DFT results

Formula	Space group	Functional	Result
Ca<sub>2</sub>Pd<sub>6</sub>B	P4/mmm, no. 123	r2SCAN	interband ε2 (3 eV) 9.7; interband ε2 (5 eV) 5.2
Pd<sub>8</sub>Ga<sub>2</sub>As	C2/m, no. 12	r2SCAN	unscreened plasma energy of free electrons 3.66 eV; least unscreened plasma energy over polarisations 3.04 eV; plasmonic quality −ε1/ε2 at 633 nm 0.14; sunlight absorbed by an opaque piece 40 %; daylight through a 10 nm film 27 %; width of hyperbolic range 0.00 eV
GdFe<sub>2</sub>B<sub>2</sub>	I4/mmm, no. 139	r2SCAN	volume 12.3 Å³ per atom
Ti<sub>3</sub>VTe<sub>8</sub>	R-3m, no. 166	r²SCAN+rVV10	site moments (V) 1.77 μB